{"formula": "Au1 Sb3 Sn4", "sg": "Pmn2_1", "xc": "HSE", "electronic density of states near the Fermi level (within about 0.4 eV) [states/eV per atom]": 0.091}
{"formula": "Mo1 Se4 Ta2 Te2", "sg": "P3m1", "case": "Sb on the Te site (SbTe) (site 2 of 2), substitution level 1/8", "xc": "HSE", "remark": "doubtful: the cells may differ in a second way, such as a distortion that only some of them made, so their differences needn't come from the stated change", "electronic density of states near the Fermi level (within about 0.4 eV) [states/eV per atom]": 0.436}
{"formula": "Ag7 Au2", "sg": "P-62m", "xc": "r²SCAN", "electronic density of states near the Fermi level (within about 0.4 eV) [states/eV per atom]": 0.259}
{"formula": "CoCu6Al", "sg": "Pmmm", "case": "Ni substituting for Co, 1 in 4", "xc": "r²SCAN", "electronic density of states near the Fermi level (within about 0.4 eV) [states/eV per atom]": 0.358, "spin polarization ratio near the Fermi energy [%]": -3.24, "net spin magnetic moment per cell [Bohr magnetons]": 1.921, "largest local magnetic moment (spin contribution) [Bohr magnetons]": 1.885}
{"formula": "N3 Nb1 Ti1 W1", "sg": "P3m1", "case": "neutral N vacancy (VN) (next to 3 Nb and 3 W), supercell of 24 atoms", "xc": "HSE", "electronic density of states near the Fermi level (within about 0.4 eV) [states/eV per atom]": 0.337}
{"formula": "Al5 Ru1 Ti1", "sg": "P4/mmm", "case": "neutral Ru on the Al site (RuAl) (11-fold site), supercell of 28 atoms", "xc": "LDA", "electronic density of states near the Fermi level (within about 0.4 eV) [states/eV per atom]": 0.483}
{"formula": "Mn3 Nb2 Pt1", "sg": "R-3m", "xc": "GGA-PBEsol", "electronic density of states near the Fermi level (within about 0.4 eV) [states/eV per atom]": 1.112}
{"formula": "TaNbMo6", "sg": "P4/mmm", "case": "neutral Nb-on-Mo antisite (site 3 of 3), 32-atom cell", "xc": "GGA-PBEsol", "electronic density of states near the Fermi level (within about 0.4 eV) [states/eV per atom]": 0.541}